Computed values

| Crystal | Space group | Method | Calculated smallest direct gap [eV] | observed |
|---|---|---|---|---|
| orthorhombic Cu2ZnSiS4 | Pmn21 | RS-DDH | 2.675 | smallest direct gap = 3.48 eV (wurtz-stannite, single crystal, E parallel to c, extrapolated to 0 K, piezoreflectance) |